Within DFT (PBEsol), monoclinic Sc4AsTeSe3 (No. 8) is found to have a longitudinal sound speed in the polycrystalline material of 4.883 km s⁻¹, an aggregate shear-wave velocity VS of 2.912 km s⁻¹ and a Debye temperature derived from elastic moduli of 340.0 K.